When ScInN$_{2}$ (space group P4/mmm) is calculated with r2SCAN meta-GGA, the heat of formation is -1.0 eV/atom.
We ran PBE+U on Gd$_{5}$V$_{2}$B$_{7}$ (space group Cmmm) and found that its heat of formation is 0.0 eV/atom.
We ran rSCAN on Fe$_{3}$AuAlB$_{7}$ (space group Pm) (remark: doubtful: it includes the strain energy of another functional's geometry) and found that its heat of formation is 0.1 eV/atom.
We ran vdW-DF-C09 on CoAg$_{3}$ (space group Cmmm) (remark: doubtful: it includes the strain energy of another functional's geometry) and found that its heat of formation is 0.3 eV/atom.